Calculated properties

Al2SbAs (P-4m2), Zn_i defect, an ordered alloy by G0W0 from r2SCAN + r2SCAN+rVV10 relaxation energies (remark: a lower state may be missing; spin-orbit coupling matters here, and is left out; not converged with the cell's size; not checked against measurements) -> transition level above valence band (+2/+1) 0.48 eV, transition level above valence band (+1/0) 1.03 eV
interstitially incorporated La in amorphous CaMgSi2O6, mean over cells' lowest sites by DFT-r2SCAN (remark: not checked against measurements; a learned potential made the glass) -> transition level above valence band (+3/+1) 3.16 eV
alpha-GaN, Al_Ga–Va_Ga center, net spin 2 μB at charge +1 and 3 μB at charge 0, in a metastable form at charge +1 by DFT-HSE06 (remark: may be a broken-symmetry spin state; the spin is unsure) -> transition level above valence band (+1/0) 0.69 eV, transition level below conduction band (+1/0) 2.52 eV
wurtzite BeO (P63mc), Ta on Be's site by r2SCAN with HSE06 band edges (remark: spin-orbit coupling matters here, and is left out; less sure for a partly filled d or f shell; an unsure finite-size correction; a charge may not be stable; the host's gap may be too narrow) -> transition level above valence band (-2/-3) 8.13 eV, transition level below conduction band (-2/-3) 1.43 eV
O interstitial in 1:1:4 (In:Ga:Zn) amorphous In-Ga-Zn oxide, at a site where it rests at charge 0 as a peroxide ion, with O bonded to Zn at 2.00 Å, In at 2.20 Å, and O bonded to Zn at 1.97 Å, Zn at 1.99 Å by HSE06 (relaxed in HSE06) (remark: a learned potential made the glass; not checked against measurements, and a related check on crystals missed; one site in one model; includes a lasting rearrangement of the glass) -> transition level above valence band (0/-2) 1.46 eV
Ga on Mo's site in free-standing monolayer 2H-MoTe2 by DFT-HSE06 (remark: such values missed their lab check) -> transition level above valence band (-1/-2) 1.38 eV, transition level below conduction band (-1/-2) 0.18 eV, transition level relative to the vacuum level (-1/-2) -3.83 eV
rock salt PbSe, B_i defect by DFT-HSE06 (remark: a lower state may be missing; spin-orbit coupling matters here, and is left out; this method missed its lab check) -> transition level above valence band (+3/+1) 0.66 eV, transition level below conduction band (+3/+1) 0.06 eV
rutile (TiO2), Va_O defect, net spin 0 μB at charge +2 and 1 μB at charge +1 by HISS (remark: depends on the cell's size; this method missed its lab check) -> transition level above valence band (+2/+1) 3.34 eV, transition level below conduction band (+2/+1) 0.81 eV